Simulation summary

Ba3Sr3B2P2O6 (P-6m2) by DFT-PBEsol → VRH shear modulus G 33.02 GPa, polycrystalline Young's modulus (Hill) 82.31 GPa, maximum phonon frequency at Γ (simulation cell) 1221 cm⁻¹, mixing enthalpy with respect to P63/mmc Sr3BPO3 and P63/mmc Ba3BPO3 14.82 meV/atom, Poisson's ratio (Voigt–Reuss–Hill average) 0.246, longitudinal sound velocity vl (polycrystalline) 4.725 km s⁻¹
V3Ru (Pm-3n) by DFT-PBEsol → K0 244 GPa